First-principles data

Formula & Case & Method & Remark & Result \\
\hline
adsorbate-free MgO(100) & etch step CH3F(g) → CH3 (on 1 O) + F (on 1 Mg) (CH3F breaking its C-F bond), 1.41 nm² cell & r²SCAN+rVV10 & charges from the smooth valence density & q_Bader(reacting Mg) at the TS 1.69 e; q_Bader(reacting O) at the TS -1.43 e; q_Bader(reacting C) at the TS 0.06 e; q_Bader(reacting F) at the TS -0.72 e \\
amorphous InGaZnO4 with 6.9 OH/nm² & reaction O-Mg(C5H5)* + H2O → O-Mg(OH)* + CpH (co-reactant's ligand exchange; following O-H* + MgCp2 → O-Mg(C5H5)* + CpH; the grafted Mg is bonded to one O and one OH of the surface), 1.16 nm² cell & r²SCAN+rVV10 & one patch of a glass that a learned potential made & q_Bader of the reacting Mg atom at the TS 1.75 e; q_Bader of the reacting O atom at the TS -1.33 e; q_Bader of the reacting H atom at the TS 0.37 e \\